BaFeCoAs2 [I-4m2], (100) surface, 7.8 Å film | DFT-PBE (remark: doubtful) | surface energy 1.06 J/m2
InGaN$_{2}$ [R3m, No. 160], neutral missing nitrogen atom (next to 3 Ga and 1 In), 28-atom cell, μ$_{i}$ = μ$_{i}$(pure element) | PBE+D4 (remark: doubtful: it includes the strain energy of another functional's geometry) | formation energy 2.57 eV
Sn$_{4}$S$_{7}$Se [Cm, No. 8] | PBE+D3(BJ) | mean spacing of the layers 5.839 Å
LiCa$_{3}$MgB$_{3}$N$_{6}$ [R$\bar{3}$m, No. 166] | PET-OMat-S (machine-learned potential) | formation energy -1.11 eV/atom